{"formula": "Hf-Fe-Al compound HfFeAl5", "sg": "P4/mmm", "xc": "r²SCAN, from the Fermi surface", "mean plasma frequency [eV]": 3.63}
{"formula": "orthorhombic NiGe", "sg": "Pnma", "xc": "r²SCAN, from the Fermi surface", "mean plasma frequency [eV]": 5.17}
{"formula": "C1 N7 Ti8", "sg": "Fm-3m", "xc": "r²SCAN, from the Fermi surface", "mean plasma frequency [eV]": 5.83}
{"formula": "Ti-Co-Al compound TiCo4Al3", "sg": "I4/mmm", "xc": "r²SCAN, from the Fermi surface", "mean plasma frequency [eV]": 3.90}
{"formula": "Ni5Si3", "sg": "P63/mcm", "xc": "r²SCAN, from the Fermi surface", "mean plasma frequency [eV]": 3.59}
{"formula": "cubic TiAl3", "xc": "r²SCAN, from the Fermi surface", "mean plasma frequency [eV]": 6.05}
{"formula": "Nb-Fe-Al compound NbFeAl", "sg": "Cmcm", "xc": "r²SCAN, from the Fermi surface", "mean plasma frequency [eV]": 2.12}
{"formula": "Zr-Co-Ga compound Zr2Co2Ga", "sg": "Immm", "xc": "r²SCAN, from the Fermi surface", "mean plasma frequency [eV]": 3.81}